Computed values

YSbF8 (No. 11), at 300 kelvin by r²SCAN → median mean free path of heat-carrying phonons 8.8 nm, median v_g of heat-carrying phonons 2.1 km/s, median phonon scattering time for heat-carrying modes 4.0 ps
La4N2S3 (No. 12) by r²SCAN+rVV10 → mean vibrational wavenumber of the La sublattice 127 cm^-1, mean vibrational wavenumber of the N sublattice 407 cm^-1, mean vibrational wavenumber of the S sublattice 198 cm^-1
YScGe2O7 (No. 5) by r²SCAN → effective e_33 along the optimum direction 1.19 C/m², maximum d_33 over all directions 24.4 pC/N, maximum shear piezoelectric charge constant 58.7 pC/N, absolute value of the hydrostatic piezoelectric charge coefficient 3.5 pC/N, largest longitudinal open-circuit electric field per unit uniaxial stress 176 mV m/N, max. thickness-mode k² 7.6 %
alpha-GaN, negative charge carriers (e⁻) by PBEsol on HSE06 bands → drift mobility at 300 K 1800 cm2/V·s, weighted mobility (T = 300 K) 160 cm2/V·s, carrier diffusion coefficient at 300 K 47 cm²/s, momentum relaxation time at 300 K 210 fs, percentage of resistivity due to acoustic-phonon scattering, rounded to the nearest 5 percent 15, conductivity effective mass m*_c at T = 300 K 0.21 m0
SrZn2N2 (No. 164) by HSE06 + spin-orbit coupling → intrinsic thermopower at 900 K with a scattering rate proportional to the density of states -912 uV/K
Sc2TiVO6 (R3), at 600 K by r²SCAN+U → frequency below which phonons contribute 50% of κ_L in 100 nm grains 108 cm^-1, frequency below which phonons contribute 90% of κ_L in 100 nm grains 246 cm^-1
MgGa2O4 (No. 91) by HSE → high-frequency relative permittivity 3.43, refractive index 1.85, birefringence 0.001, reflectance R (hν < E_g) 0.089, electronic part of the polarisability (α_el) 7.55 Å³ per formula unit; vs experiment: MgGa2O4 (spinel, Fd-3m): refractive index = 1.88 (single crystal, at 600 nm, ellipsometry)
ZnGeF6 (No. 163) by r²SCAN → averaged Zn self-IFC 162 N/m, averaged Ge self-IFC 586 N/m, averaged F self-IFC 162 N/m
AuGeP (No. 5) by HSE06 + spin-orbit coupling → intrinsic thermopower at 300 K with a scattering rate proportional to the density of states -406 uV/K, intrinsic thermopower at 600 K with a scattering rate proportional to the density of states -229 uV/K, intrinsic thermopower at 900 K with a scattering rate proportional to the density of states -137 uV/K
ThNiSi (No. 109) by PBEsol + spin-orbit coupling → phonon energy at 50% accumulation of the 77 K electrical resistivity 10 meV
Na3BiO4 (No. 13) by r²SCAN → phonon cut-off frequency ν_max 592 cm^-1, maximum ω_LO(Γ) 592 cm^-1, first moment of the normalized phonon density of states 287 cm^-1, Debye temperature from the first moment of the phonon density of states 550 K, maximum phonon gap 0 cm^-1, phonon zero-point energy E_ZP 53.3 meV/atom
Ag2CuSbS4 (No. 121), positive charge carriers (holes) by r²SCAN + spin-orbit coupling (remark: The undoped crystal's own electrons and holes change the coefficient by 10 μV/K or more up to 10¹⁹ per cm³ at 300 K, up to 10²⁰ at 600 K and up to 10²⁰ at 900 K, and the second set's often at heavier doping and lower temperature too. Those values, of which some even have their sign reversed, hang on the gap, and on giving electrons and holes the same relaxation time. r2SCAN usually makes a gap too narrow. HSE06 gives these bands a gap of 0.68 eV) → maximum S²σ/τ at 300 K for abs(S) ≥ 100 μV/K 12 ×10¹⁰ W/(m K² s)